HSE12s run on Si₆SnC₂Ge₃ in Fmm2 finished: V/N = 18.5 A^3/atom